GGA-PBEsol predicts that a free-standing 2D crystal of AlGaPBr (remark: doubtful: the cell and its end members may not have kept one structure) has an alloy formation energy referenced to the corresponding Al2PBr and Ga2PBr sheets of 16.55 meV per atom.